DFT results

dimerized Si(100) (2×1) with a single F chemisorbed on every dimer atom, one impact of a neutral 25 eV Xe atom, normal incidence, impact parameter 1.31 Å to Si (2.5 Å below the top) and 0.63 Å to another Si (3.9 Å below the top), slab at 0 K / r²SCAN molecular dynamics (remark: one trajectory, not a mean) / kinetic energy of the atoms remaining in or on the target in the last MD frame (702 fs): 2.68 eV / increase in potential energy at the end of the 702 fs run: 14.48 eV / energy lost to the surrounding solid (modeled as damping) by the end of the simulation at 702 fs: 8.02 eV
GaN (0001) bearing three Cl atoms for each four Ga atoms of the top layer, one impact of a neutral 15 eV Ar atom, incidence angle 0° from the normal, aiming point displaced 0.1 Å from the centre of the widest gap between the outermost atoms, closest approach of the incident line 0.89 Å to Ga 0.1 Å down and 0.96 Å to N 0.7 Å down from the top, substrate temperature 0 K / r²SCAN molecular dynamics (remark: one trajectory, not a mean) / kinetic energy of the atoms remaining in or on the target in the last MD frame (267 fs): 5.01 eV / increase in potential energy at the end of the 267 fs run: 5.48 eV / energy lost to the surrounding solid (modeled as damping) by the end of the simulation at 267 fs: 2.23 eV
bare a-Al₂O₃, one impact of a neutral 35 eV Ar atom, 0 K slab, normal-incidence trajectory whose line lies 0.79 Å from O 0.6 Å under the top and 0.88 Å from Al 1.2 Å under the top / r²SCAN molecular dynamics (remark: one trajectory, not a mean; a learned potential made the glass) / kinetic energy of the atoms remaining in or on the target in the last MD frame (256 fs): 9.32 eV / increase in potential energy at the end of the 256 fs run: 11.31 eV / energy lost to the surrounding solid (modeled as damping) by the end of the simulation at 256 fs: 12.89 eV